Computed values

* Cs2TiPCl (No. 187): r2SCAN meta-GGA electronic density of states near the Fermi level (within about 0.2 eV) 0.501 states/eV per atom, spin polarisation of the electronic states near the Fermi level 84.09 %, highest spin moment of any atom 1.383 μB
* fluorite-type CoSi2 (No. 225): DFT (PBE) electronic density of states near the Fermi level (within about 0.2 eV) 0.340 states/eV per atom, mean carrier speed at the Fermi energy 7.488 10⁵ m/s
* Y2C electride (R-3m), (11-20) surface, 10.7 Å film: r2SCAN meta-GGA electronic density of states near the Fermi level (within about 0.2 eV) 0.816 states/eV per atom
* In3AsSb2 (11-20) surface (No. 164), film thickness 4.1 Å: r2SCAN meta-GGA (remark: doubtful) electronic density of states near the Fermi level (within about 0.2 eV) 0.069 states/eV per atom
* TaMoSe4 (No. 8), isolated sheet, 5 ML: rVV10 electronic density of states near the Fermi level (within about 0.2 eV) 0.613 states/eV per atom
* Pt5NiSi3 (No. 38): r2SCAN meta-GGA electronic density of states near the Fermi level (within about 0.2 eV) 0.204 states/eV per atom
* VSnS4 (No. 10), isolated sheet, 2 ML: DFT-LDA electronic density of states near the Fermi level (within about 0.2 eV) 0.417 states/eV per atom, spin polarisation of the electronic states near the Fermi level 46.93 %, highest spin moment of any atom 0.648 μB
* Pd2GaSb, slab cut parallel to the (100) plane, film thickness ~7 Å, plane indexed on the ordered lattice, As replacing the outermost Sb atoms: DFT (PBE) electronic density of states near the Fermi level (within about 0.2 eV) 0.480 states/eV per atom
* WTi3C4 (R-3m): DFT (PBEsol) electronic density of states near the Fermi level (within about 0.2 eV) 0.274 states/eV per atom
* PtCu2 (010) surface (No. 11), film thickness 5.4 Å: r2SCAN meta-GGA electronic density of states near the Fermi level (within about 0.2 eV) 0.419 states/eV per atom
* β-MoB (001) surface, film thickness 4.6 Å: DFT (PBEsol) electronic density of states near the Fermi level (within about 0.2 eV) 0.821 states/eV per atom
* MoCo, slab cut parallel to the (101) plane, ≈8-Å-thick layer, film plane {111} in the underlying cubic frame, outermost Co exchanged for Ni: DFT (PBEsol) electronic density of states near the Fermi level (within about 0.2 eV) 0.897 states/eV per atom
* NiCuAl (11-20) surface (No. 156), film thickness 6.7 Å: DFT (PBE) electronic density of states near the Fermi level (within about 0.2 eV) 0.639 states/eV per atom
* PdNiGaAs (Pmn21): DFT-LDA electronic density of states near the Fermi level (within about 0.2 eV) 0.323 states/eV per atom
* PdNb2O3S3 (No. 8), isolated sheet, 2 ML: PBE+D3(BJ) electronic density of states near the Fermi level (within about 0.2 eV) 0.132 states/eV per atom
* Ti2GeSi3 (100) surface (No. 5), film thickness 6.3 Å: DFT (PBEsol) electronic density of states near the Fermi level (within about 0.2 eV) 0.653 states/eV per atom